Computed values

Calculations on La in place of Al at the 180° domain wall on (10-10) in wurtzite AlN (the zigzag inversion boundary IDB*, charge 0, one defect per 185 Å² of wall) with r²SCAN on r²SCAN+rVV10 geometries (remark: not checked against measurements; a deeper place may be missing) yield a defect-to-DW binding energy (positive means attraction) of 0.072 eV.